Calculated properties

La5P4As(010) surface in Immm, film thickness 12.0 Å; r2SCAN; surface energy per unit area: 0.66 J/m2
AgAuCa6(100) surface in I4/mmm, film thickness 7.8 Å; r2SCAN; surface energy per unit area: 0.56 J/m2
Ru(0001) surface in R-3m, film thickness 10.7 Å; EAM (force field); surface energy per unit area: 2.90 J/m2
CdLi2Ge(110) surface in Fm-3m, film thickness 9.0 Å; PET-MAD-S 1.6 (machine-learned potential); surface energy per unit area: 0.52 J/m2
Mo5W4(110) surface in I4/mmm, film thickness 20.0 Å; vdW-DF-C09 (remark: doubtful: it includes the strain energy of another functional's geometry); surface energy per unit area: 3.60 J/m2
RuSc2GeSi(010) surface in C2/m, film thickness 6.1 Å; HSE06 (remark: doubtful: it includes the strain energy of another functional's geometry); surface energy per unit area: 2.13 J/m2
Pd2Ta(001) surface in I4/mmm, film thickness 4.2 Å; PBEsol; surface energy per unit area: 2.37 J/m2
RbKC2 in Pnma, (010) surface, 8.6 Å film; PET-MAD-S 1.6 (machine-learned potential); surface energy per unit area: 0.28 J/m2
Al2GaPAs2(100) surface in Immm, film thickness 7.2 Å; PBEsol; surface energy per unit area: 0.72 J/m2
Rb2PtH6 in Fm-3m, (110) surface, 6.0 Å film; sX-LDA (remark: doubtful: it includes the strain energy of another functional's geometry); surface energy per unit area: 0.22 J/m2
In4PAs3(110) surface in Pmn21, film thickness 8.3 Å; r2SCAN+SOC (remark: doubtful: it includes the strain energy of another functional's geometry); surface energy per unit area: 0.79 J/m2
Zn2BeSe2Te(11-20) surface in P3m1, film thickness 4.0 Å; PBEsol; surface energy per unit area: 0.36 J/m2
FeCo5Al4 in P4/mmm, (110) surface, 4.0 Å film; HSE06 (remark: doubtful: it includes the strain energy of another functional's geometry); surface energy per unit area: 1.95 J/m2
InPdRhY(110) surface in F-43m, film thickness 4.7 Å; HISS (remark: doubtful: it includes the strain energy of another functional's geometry); surface energy per unit area: 1.03 J/m2
Zn6S5Se(100) surface in C2, film thickness 17.2 Å; PET-OMat-S (machine-learned potential); surface energy per unit area: 0.41 J/m2
ZrCu3 in P63/mmc, (0001) surface, 8.4 Å film; HSE06 (remark: doubtful: it includes the strain energy of another functional's geometry); surface energy per unit area: 1.70 J/m2
Al3ZnCa3Ge2(10-10) surface in P-62m, film thickness 12.1 Å; r2SCAN+SOC (remark: doubtful: it includes the strain energy of another functional's geometry); surface energy per unit area: 0.93 J/m2
Bi2AcLi3(11-20) surface in P-3m1, film thickness 7.1 Å; PBEsol; surface energy per unit area: 0.74 J/m2
Ru5GeSi4(110) surface in P4/mmm, film thickness 8.3 Å; PBEsol; surface energy per unit area: 1.87 J/m2
In2NiY(001) surface in Cmcm, film thickness 14.5 Å; PET-OMat-S (machine-learned potential); surface energy per unit area: 1.15 J/m2
AuAg4Al in Cmmm, (100) surface, 7.8 Å film; mBEEF (remark: doubtful: it includes the strain energy of another functional's geometry); surface energy per unit area: 0.92 J/m2
Cu3LaGe2(10-10) surface in P63/mmc, film thickness 10.6 Å; vdW-DF3-opt1 (remark: doubtful: it includes the strain energy of another functional's geometry); surface energy per unit area: 1.54 J/m2
HgZn4S4Se in Imm2, (100) surface, 7.8 Å film; MS0 (remark: doubtful: it includes the strain energy of another functional's geometry); surface energy per unit area: 0.38 J/m2
Sn2Pd8Pt(001) surface in Immm, film thickness 11.8 Å; r2SCAN; surface energy per unit area: 1.44 J/m2